## Na2CdFeCl6 [P1]
r2SCAN+U results
formation energy: -1.6 eV atom⁻¹

## Ba3FeO4 [R-3c]
r2SCAN+U results
formation energy: -2.6 eV atom⁻¹

## Ti7TaC8 [Fm-3m]
DFT-r2SCAN results
mean atoms-in-molecules (AIM) charge on Ti: 1.79 e
mean atoms-in-molecules (AIM) charge on Ta: 2.08 e
mean atoms-in-molecules (AIM) charge on C: -1.83 e

## V6Ga7 [Cm]
DFT-r2SCAN results
saturation magnetisation μ_0M_s: 0.041 T
electron spin polarisation at εF: -15 %

## C6H8N2NiO4S [Cmcm]
r2SCAN+rVV10 results
electron occupation of the 2p subshell per carbon atom: 2.8
centre of gravity of the occupied C 2p states with respect to the top of the valence band: -5.15 eV
electron occupation of the 2p subshell per oxygen atom: 4.9
centre of gravity of the occupied O 2p states with respect to the top of the valence band: -4.62 eV
electron occupation of the 3p subshell per sulfur atom: 1.2
centre of gravity of the occupied S 3p states with respect to the top of the valence band: -7.79 eV

## Au5In2Ga [P1]
DFT-r2SCAN results
stiffness matrix element C45: -3.4 GPa
stiffness matrix element C46: 1.3 GPa
stiffness matrix element C56: 1.4 GPa

## Ba3Al5 [P63/mmc]
DFT-r2SCAN results
reflectance at 450 nm: 53 %
reflectance at 550 nm: 51 %
reflectance at 633 nm: 51 %
reflectance at 650 nm: 51 %

## BaIn6Bi2 [P4/mmm]
r2SCAN+rVV10 results
mean atoms-in-molecules (AIM) charge on Ba: 1.26 e
mean atoms-in-molecules (AIM) charge on In: 0.05 e
mean atoms-in-molecules (AIM) charge on Bi: -0.78 e

## SrAgBiTe3 [P21/m]
r2SCAN+rVV10 results
electron band mass: 0.28 m0

## Li3MnH7 [Cm]
DFT-HSE06 results
size of the largest magnetic moment inside any manganese atomic sphere: 0.87 μ_B

## Ca3IrIn [Fmmm]
DFT-r2SCAN results
hyperbolic bandwidth: 0.00 eV
average imaginary part of the interband relative permittivity (800–2500 nm): 25

## C16H8Ag2F6N2O4 [C2/c]
r2SCAN+rVV10 shifted to the HSE06 gap results
theoretical absorption edge offset above Eg: 0.00 eV
direct absorption edge (α = 10 μm⁻¹): 2.83 eV
direct-transition absorption coefficient α(589 nm): 0.00 per μm
ideal PCE at 0.5 μm absorber thickness (direct transitions only): 14.1 %

## RbHg2F [Cmcm]
r2SCAN+rVV10 results
Vzz at the Rb nucleus: 7.34 ×10²¹ V/m²
Rb-site field-gradient asymmetry parameter: 0.03
Rb NQCC (absolute value): 23.7 MHz
highest zero-field quadrupole resonance frequency of the Rb nuclei: 11.8 MHz
Vzz at the F nucleus: 1.46 ×10²¹ V/m²
F-site field-gradient asymmetry parameter: 0.10

## Ce2AmO6 [P-3m1]
DFT-r2SCAN results
mean atoms-in-molecules (AIM) charge on Ce: 2.40 e
mean atoms-in-molecules (AIM) charge on Am: 2.37 e
mean atoms-in-molecules (AIM) charge on O: -1.19 e

## Sr2In3Sn2 [C2/m]
DFT-r2SCAN results
average Bader volume of Sr: 21.5 Å3
average Bader volume of In: 31.4 Å3
average Bader volume of Sn: 36.4 Å3

## YbFeB4 [Pbam]
DFT-r2SCAN results
largest spin magnetic moment in an atom-centered sphere: 1.35 μ_B
ΔE (lowest non-altermagnetic order minus lowest altermagnetic order): -13 meV per magnetic atom